Simulation summary

We ran PBEsol on HSE06 geometries on a nearest-neighbor Nb_Zr–F_i pair in monoclinic ZrO2 (charge -2, spin 1, about C1 symmetry, nucleus: Zr with 7 O at 2.03 to 2.30 Å, 3.39 Å from the atom with the most spin) (remark: hardly checked against measurements for such a metal; the isotropic part lacks core polarization) and found that its axial ⁹¹Zr hyperfine coupling b (A∥ = a + 2b) is 0.23 MHz.

We ran PBEsol on HSE06 geometries on Ta_Hf in ordered Hf0.5Zr0.5O2 [Pc, #7] (polar orthorhombic phase, Hf and Zr in alternate (001) planes, charge 0, spin 1/2, about C1 symmetry, nucleus: Zr with 7 O at 2.04 to 2.26 Å, 3.92 Å from the atom with the most spin) (remark: hardly checked against measurements for such a metal; the isotropic part lacks core polarization) and found that its axial ⁹¹Zr hyperfine coupling b (A∥ = a + 2b) is -0.96 MHz.